Computed values

| crystal | space group | system | theory | remark | electron effective mass [electron masses] |
|---|---|---|---|---|---|
| orthorhombic CdInAlO4 | Imma, #74 | - | PBE | - | 0.22 |
| monoclinic CuInW2O8 | C2/c, #15 | +2.25% [001]/[010] shear strain | PBEsol | doubtful | 1.12 |
| orthorhombic P2Se5 | Fdd2, #43 | ε_biax = +2.4% in the (100) plane | PBE+rVV10L | - | 0.55 |
| monoclinic Zr3Ge3N8 | C2, #5 | under biaxial strain of +1% in the (100) plane, other dimensions fixed | PBEsol | - | 0.66 |
| monoclinic ordered Ga0.25Al0.75N | Pm, #6 | under uniaxial strain of -2% in the [100] direction | PBE | - | 0.28 |
| Cd4SnS6 | Cc | - | LDA | - | 0.15 |
| monoclinic KLiH2Te2 | Pm, #6 | - | LDA+U | - | 0.45 |
| orthorhombic B3P2As | Cmc2_1, #36 | - | GFN1-xTB (tight binding) | - | 0.53 |